{"compound": "Nb5GeB2", "space_group": "I4/mcm", "system": "spin-orbit: if heavy", "method": "linear response in r²SCAN", "EPC constant λ": 0.24}
{"compound": "Nb2S9", "space_group": "P-1", "method": "r²SCAN's bands fitted to HSE06's (with spin-orbit coupling)", "HSE06+SOC band gap of the bands used [eV]": 2.04}
{"compound": "Sr2Sn (210)", "space_group": "Pnma", "method": "r2SCAN", "specific surface energy [J/m2]": 0.62}
{"compound": "PtAg", "space_group": "P-6m2", "method": "the Boltzmann equation for a metal (r²SCAN, scaled by Ziman's formula, with PBEsol's spin-orbit correction)", "phonon-limited resistivity at 77 K from the Ziman formula (r2SCAN, including any spin-orbit correction) [μΩ-cm]": 1.11}
{"compound": "Fe8Co2Ga", "space_group": "C2/m", "method": "r2SCAN", "largest local moment [μ_B]": 2.84, "spontaneous magnetization [T]": 2.24, "spin polarization ratio at the Fermi energy (absolute value) [%]": 32, "magnetic energy difference ΔE = E_other − EFM (lowest-energy other order) [meV per magnetic atom]": 78}
{"compound": "Hg4BeSe5", "space_group": "I-4", "method": "HSE06", "computed VBM–CBM gap [eV]": 0.62}
{"compound": "ordered Mg0.5Zn0.5O", "space_group": "Pna21", "method": "r2SCAN", "net magnetization [μ_B/atom]": 0.00}
{"compound": "AsHS2 (100)", "space_group": "Pna21", "method": "PBEsol", "specific surface energy [J/m2]": 0.10}